DFT results

Q: What does r2SCAN meta-GGA give for Cd$_2$Ge$_2$AsP$_3$ (space group C2)?
A: The bulk modulus is 70 GPa.

Q: What does r2SCAN meta-GGA give for BaCe$_2$O$_4$ (space group Pnma)?
A: The bulk modulus is 95 GPa.

Q: What does r2SCAN meta-GGA give for Hf$_3$Zr$_3$Ni$_2$ (space group Amm2)?
A: The bulk modulus is 115 GPa.

Task: estimate the r2SCAN+U result for Mg$_8$Ni$_{15}$PtO$_{24}$ (space group Cmm2).
Answer: bulk modulus 191 GPa

Task: estimate the r2SCAN+rVV10 result for KZnAs (space group P4/nmm).
Answer: bulk modulus 34 GPa

Q: What does r2SCAN meta-GGA give for Hf$_3$N$_4$ (space group Fd$\bar{3}$m)?
A: The bulk modulus is 230 GPa.
Experiment gives Hf3N4 (phase not stated) a bulk modulus of 227 GPa.

Q: What does r2SCAN meta-GGA give for La$_8$AuTa$_7$O$_{32}$ (space group P1)?
A: The bulk modulus is 141 GPa.

Task: estimate the r2SCAN meta-GGA result for Ti$_4$Sn$_2$O$_9$ (space group P321).
Answer: bulk modulus 36 GPa

Task: estimate the r2SCAN meta-GGA result for ThPtIn (space group P$\bar{6}$2m).
Answer: bulk modulus 124 GPa

Task: estimate the r2SCAN meta-GGA result for TaAg55Al8 (space group P4/mmm).
Answer: bulk modulus 107 GPa

Task: estimate the DFT (PBEsol) result for Cs$_2$La$_4$Th$_2$Ge$_5$Se$_7$ (space group P1).
Answer: bulk modulus 36 GPa

Task: estimate the r2SCAN meta-GGA result for PbHg6Al8Te20 (space group I-4).
Answer: bulk modulus 29 GPa